Calculated properties

ordered In0.8Ga0.2As(100) surface (I-4m2), 8.5 Å thick by HISS (remark: doubtful: it includes the strain energy of another functional's geometry) -> surface energy 0.6 J/m2